Calculated properties

According to HSE06, Al on Ga's site next to Cd on Ga's site in wurtzite GaN (P63mc) (charge 0, spin 1/2, about Cs symmetry, nucleus: Ga with 4 N at 1.92 to 1.96 Å, 5.16 Å from the atom with the most spin, mean of 2 alike) (remark: the isotropic part lacks core polarization) has a ⁶⁹Ga A-tensor eigenvalue of least magnitude of -8.40 MHz, a ⁶⁹Ga A-tensor eigenvalue of intermediate magnitude of -14.3 MHz and a principal value of A(⁶⁹Ga) with the greatest magnitude of -15.5 MHz. At the HSE06 level, S_O in monoclinic gallium oxide (charge +3, spin 1/2, on the O site with 3 Ga at a mean 1.91 Å, about C1 symmetry, nucleus: Ga with 3 O at 1.78 to 1.81 Å and 1 S at 2.36 Å, 2.36 Å from the atom with the most spin) (remark: this charge is never the stable one; the isotropic part lacks core polarization) shows a ⁶⁹Ga A-tensor eigenvalue of least magnitude of -25.1 MHz, a ⁶⁹Ga A-tensor eigenvalue of intermediate magnitude of -25.6 MHz and a principal value of A(⁶⁹Ga) with the greatest magnitude of -27.6 MHz.